When Tc on Mg's site in MgO (space group Fm-3m) (charge +1, spin 1, about D4h symmetry, nucleus: Tc with 6 O at 2.05 to 2.12 Å, part of the defect and with the most spin) is calculated with r²SCAN on HSE06 geometries (remark: not checked against measurements), the quadrupole coupling constant C_Q of ⁹⁹Tc is -41.2 MHz. We ran HSE06 on a technetium atom occupying a zinc lattice site in ZnO (zinc oxide) (charge +1, spin 2, about Cs symmetry, nucleus: Tc with 5 O at 2.05 to 2.19 Å, part of the defect and with the most spin) (remark: not checked against measurements) and found that its quadrupole coupling constant C_Q of ⁹⁹Tc is -24.3 MHz and its quadrupolar asymmetry parameter η_Q is 0.45. We ran PBEsol on HSE06 geometries on Tc at the Si position (Tc(Si)) in quartz (silica) (space group P3_221) (charge +1, spin 1, about C2 symmetry, nucleus: Tc with 4 O at 1.80 Å, part of the defect and with the most spin) (remark: not checked against measurements) and found that its quadrupole coupling constant C_Q of ⁹⁹Tc is -11.9 MHz. When a technetium atom occupying a gallium lattice site in GaN (gallium nitride) (charge +1, spin 1/2, about Cs symmetry, nucleus: Tc with 4 N at 1.92 to 2.01 Å, part of the defect and with the most spin) is calculated with DD-PBE0 on HSE06 geometries (remark: not checked against measurements), the quadrupole coupling constant C_Q of ⁹⁹Tc is -45.6 MHz.